{"compound": "Ac4CoCl5", "space_group": "#71", "system": "(1 0 0)-oriented surface, d_slab = 4.0 Å", "method": "PBEsol", "near-Fermi-level density of states (DOS, window half-width ≈ 0.2 eV) [states/eV per atom]": 0.808}
{"compound": "Ti2Sn3SSe9", "space_group": "Cm", "system": "sheet, 1 layer", "method": "HSE03", "near-Fermi-level density of states (DOS, window half-width ≈ 0.2 eV) [states/eV per atom]": 0.176}